With DFT-HSE06, we obtain for Y3P2Bi [P-3m1] (at 1 GPa) a theoretical band gap of 0.00 eV.